DFT results

Task: estimate the r2SCAN+U, quasi-harmonic to first order result for Al3 Fe1 O6 (R3).
Answer: r2SCAN+U mean linear CTE at room temperature 6.0 ppm/K, linear expansion coefficient α averaged over 300–1000 K using r2SCAN with a Hubbard U correction 7.9 ppm/K and mode-averaged Gruneisen parameter ⟨γ⟩ at room temperature calculated with r²SCAN+U 1.36

Q: What does r2SCAN+D4 give for Br1 I4 Ta1 (C2/c)?
A: The lattice energy is 81.6 kJ mol⁻¹.